Q: What does r2SCAN+rVV10 and r2SCAN give for K3InP2 (Ibam)?
A: The electron Frohlich coupling is 0.925, the electron polaron binding is 23 meV, the electron polaron mass is 0.23 m_e, the hole Frohlich coupling is 2.77, the hole polaron binding is 71 meV and the hole polaron mass is 3.1 m_e.